{"compound": "cubic InCs₂SbBr₆", "space_group": "No. 225", "method": "HSEsol", "net spin moment [Bohr magnetons per atom]": 0.00}
{"compound": "trigonal Na₃BrCl₂", "space_group": "No. 164", "method": "hybrid DFT (HSE06)", "net spin moment [Bohr magnetons per atom]": 0.00}
{"compound": "monoclinic Zn₂N₂H₁₄B₂", "space_group": "No. 8", "method": "DFT-PBE", "net spin moment [Bohr magnetons per atom]": 0.00}
{"compound": "CsRbCrO4", "space_group": "C2/m", "method": "DFT (r2SCAN)", "net spin moment [Bohr magnetons per atom]": 0.00}
{"compound": "orthorhombic Rh₃B", "space_group": "No. 63", "method": "DFT (r2SCAN)", "net spin moment [Bohr magnetons per atom]": 0.31}
{"compound": "trigonal Bi₂Cs₃I₆Cl₃", "space_group": "No. 164", "method": "DFT (r2SCAN)", "net spin moment [Bohr magnetons per atom]": 0.00}
{"compound": "Sr2Fe3O6I", "space_group": "Fmm2", "method": "DFT (r2SCAN)", "net spin moment [Bohr magnetons per atom]": 0.00}
{"compound": "Rb3MgH5", "space_group": "I4/mcm", "method": "r²SCAN+rVV10", "net spin moment [Bohr magnetons per atom]": 0.00}
{"compound": "Tb2NH3", "space_group": "Pn-3m", "method": "DFT-PBE", "remark": "4f moments left out", "net spin moment [Bohr magnetons per atom]": 0.00}
{"compound": "orthorhombic ZnLiF₃", "space_group": "No. 62", "method": "DFT (r2SCAN)", "net spin moment [Bohr magnetons per atom]": 0.00}
{"compound": "molysite (iron(III) chloride)", "space_group": "No. 148", "method": "r²SCAN+U", "net spin moment [Bohr magnetons per atom]": 0.00}
{"compound": "tetragonal HfSr₂GeO₆", "space_group": "No. 127", "method": "r²SCAN+rVV10", "net spin moment [Bohr magnetons per atom]": 0.00}
{"compound": "tetragonal BeLi₂Br₄", "space_group": "No. 121", "method": "DFT-PBE", "net spin moment [Bohr magnetons per atom]": 0.00}
{"compound": "orthorhombic WKF₇", "space_group": "No. 63", "method": "DFT (r2SCAN)", "net spin moment [Bohr magnetons per atom]": 0.00}
{"compound": "tetragonal MnBaN₂", "space_group": "No. 122", "method": "DFT (r2SCAN)", "remark": "the magnetic order is undecided", "net spin moment [Bohr magnetons per atom]": 0.75}
{"compound": "hexagonal ZnCaGe", "space_group": "No. 187", "method": "DFT (r2SCAN)", "net spin moment [Bohr magnetons per atom]": 0.00}
{"compound": "tetragonal ZnLaSb₂", "space_group": "No. 129", "method": "r²SCAN+rVV10", "net spin moment [Bohr magnetons per atom]": 0.00}
{"compound": "CoCO3", "space_group": "R-3c", "method": "r²SCAN+U", "net spin moment [Bohr magnetons per atom]": 0.00}
{"compound": "monoclinic Nb₃LiO₆", "space_group": "No. 12", "method": "DFT (r2SCAN)", "net spin moment [Bohr magnetons per atom]": 0.00}
{"compound": "CsCl-type yttrium antimonide", "method": "r²SCAN+rVV10", "net spin moment [Bohr magnetons per atom]": 0.00}
{"compound": "monoclinic MoO₂(OH)₂·H₂O", "space_group": "No. 5", "method": "r²SCAN+D4", "net spin moment [Bohr magnetons per atom]": 0.00}
{"compound": "tetragonal Pb₃BaBr₄F₄", "space_group": "No. 99", "method": "r²SCAN+rVV10", "net spin moment [Bohr magnetons per atom]": 0.00}
{"compound": "LaBiO2Cl2", "space_group": "Imma", "method": "r²SCANh", "net spin moment [Bohr magnetons per atom]": 0.00}
{"compound": "monoclinic Rh₂LiB₂", "space_group": "No. 15", "method": "DFT (r2SCAN)", "net spin moment [Bohr magnetons per atom]": 0.00}
{"compound": "monoclinic Pb₂Ag₅O₆", "space_group": "No. 5", "method": "DFT (r2SCAN)", "net spin moment [Bohr magnetons per atom]": 0.00}
{"compound": "cubic BeTe (beryllium telluride)", "space_group": "No. 216", "method": "r²SCAN+rVV10", "net spin moment [Bohr magnetons per atom]": 0.00}
{"compound": "monoclinic FeHPO₄", "space_group": "No. 4", "method": "r²SCAN+U", "net spin moment [Bohr magnetons per atom]": 0.00}
{"compound": "orthorhombic GaLuBa₂O₅", "space_group": "No. 63", "method": "hybrid DFT (HSE06)", "net spin moment [Bohr magnetons per atom]": 0.00}
{"compound": "rhombohedral Cu₄KTe₃Se", "space_group": "No. 166", "method": "DFT (r2SCAN)", "net spin moment [Bohr magnetons per atom]": 0.00}
{"compound": "tetragonal Cr₂YNaN₄", "space_group": "No. 82", "method": "r²SCAN+rVV10", "net spin moment [Bohr magnetons per atom]": 0.50}
{"compound": "orthorhombic VAl₂O₄", "space_group": "No. 74", "method": "DFT (r2SCAN)", "net spin moment [Bohr magnetons per atom]": 0.00}
{"compound": "Li5Cu2O4(O2)2", "space_group": "Pm", "method": "DFT-PBE", "net spin moment [Bohr magnetons per atom]": 0.07}